Computed values

Calculations on Si2H6* + Cl* → SiH3SiH2* + HCl* on NiSi(010) (axes b < a < c) with mixed Ni/Si termination with RPBE//rev-vdW-DF2 (remark: an adsorbate has partly split; the barrier may be far too high, as the path may not begin at the reactant's lowest pose) yield an activation energy relative to the separately adsorbed reactants of 1.26 eV. Calculations on Al on Si's site next to P on Si's site in ZrSiO4 (I41/amd) (charge +1, spin 1/2, about Cs symmetry, nucleus: Zr with 8 O at 2.07 to 2.30 Å, 2.23 Å from the atom with the most spin) with DD-PBE0 on HSE06 geometries yield a ⁹¹Zr quadrupole coupling constant C_Q of 16.3 MHz and a site spin magnetisation (Voronoi-cell integration) of -0.009 electrons. With PBEsol ΔSCF on r2SCAN+rVV10 geometries, we obtain for a C atom (bonded to 2 H, N and C) of intact adsorbed HNEtMe on O-covered Ir(111) (0.25 ML, fcc sites, 2×2) (surface coverage 0.98 nm⁻²) (remark: not checked against measurements) a core-level C 1s binding-energy shift (relative to C bonded to 2 H, N and C in gaseous HNEtMe, after adding the adsorbate-free surface's work function) of -0.42 eV. With PBEsol on HSE06 geometries, we obtain for Hf on La's site next to a vacancy of O in hexagonal La2O3 (P-3m1) (charge -2, spin 3/2, on the O site with 4 La at a mean 2.39 Å, about C3v symmetry, nucleus: La with 7 O at 2.39 to 2.79 Å, 3.87 Å from the atom with the most spin, mean of 3 alike) (remark: the ground state is unsure) a site spin magnetisation (Voronoi-cell integration) of 0.041 electrons. Calculations on the silylation channel of the gas-phase SiH2I2 + Si2Cl6 reaction leading to SiHI2SiCl3 + SiHCl3 with ωB97X-D3(BJ) yield a Si-Si distance (new bond in the first product) of 2.31 Å, a Si-Si Mayer bond order (new bond in the first product) of 0.91, a reaction-centre Si charge in the first product by Hirshfeld partitioning of 0.15 e, a Si–H internuclear separation for the new bond in the second-listed product of 1.47 angstrom, a MBO of the newly formed Si–H bond in product 2 of 0.94 and a Hirshfeld charge on Si in the second product of 0.35 e. Calculations on polar orthorhombic (Pca21) Hf0.5Zr0.5O2 with Be on 3.12% of the cation sites and compensating vacancies on 1.56% of the O sites (biaxially strained (0%) (111) film, single Zr16Hf15BeO63 SQS, coherent polarization reversal by exchange of the polar and nonpolar spacer layers) with r2SCAN+rVV10 (remark: this method missed its lab check; real films switch at far lower fields) yield an E_c (intrinsic, max. path slope, forward) of 11.4 MV/cm and a backward intrinsic coercive field (maximum-slope estimate from the switching path) of 11.4 MV/cm. With optB88-vdW//rev-vdW-DF2, we obtain for adsorbed MoCl4 on tetragonal MoSi2(112) (Si termination, 7.3 H/nm² preadsorbed) (supercell area of 1.24 nm²) (remark: the same calculation in rev-vdW-DF2 missed its lab check on clean surfaces) an adsorption energy E_ads (negative = bound) of -2.01 eV. Calculations on an ordered monolayer of the amine C6H7N (R-NH2 → RNH2*, R = phenyl) on clean MgO(100) (4.55 molecules/nm², 2 per cell) with optB88-vdW on rev-vdW-DF2 geometries (remark: not checked against measurements; not every molecule is bonded to the surface) yield a ΔE_rxn per molecule (vs uncoated surface + gas, negative if favourable) of -1.09 eV. With harmonic transition-state theory on rev-vdW-DF2, we obtain for the reaction Ru(CH2CHCHCH2)(PhEt)* → Ru(PhEt)* + CH2CHCHCH2* on Ru(0001) precovered with 7.5 CO per nm² (1.59 nm² cell, PhEt: ethylbenzene) (remark: this method missed its lab check on clean surfaces' barriers; a lower path may have been missed; only an estimate, as no saddle converged; may be too fast, as any rise to the separated fragments isn't counted) a log10 γ (reaction probability per gas-phase collision with the surface, no blocking by the layer, 300 °C) of -1.0. Calculations on a C atom (bonded to 3 H and N; one of 8 alike) of intact adsorbed Hf(NMe2)4 on a-Si2N2O whose surface holds 1.7 NH2, 3.4 OH and 3.4 NH per nm² (surface coverage 0.85 nm⁻²) with r2SCAN+rVV10 (remark: one small patch, and a learned potential made the glass; the surface is metastable, as it has a lower form) yield a minimum C–H bond length of 1.09 angstrom, a largest bond length d(C–H) of 1.10 angstrom, an interatomic distance between bonded C and N atoms of 1.46 angstrom and a vertical position with respect to the top non-H surface atom prior to adsorption of 2.5 angstrom. With r2SCAN-D4//ωB97X-D3(BJ), we obtain for the product complex of the gas-phase ligand exchange Cu(dmap)2 + Zn(C2H5)2 → Cu(C2H5)(dmap) + Zn(C2H5)(dmap) (doublet; dmap: 1-dimethylamino-2-propoxide) (remark: not checked against measurements) a H_rel (298 K, separated reactants as zero) of -118.2 kJ/mol. Calculations on an O vacancy with Mg in place of Hf beside it near the interface of monoclinic HfO2(001) on amorphous SiO2 (at a depth of 0.2 Å in monoclinic HfO2 from interface 1) with HSE06 (remark: one site in one model; the defect moves or rebonds away from this site) yield a net spin magnetic moment in charge state +2 of 0.00 μ_B.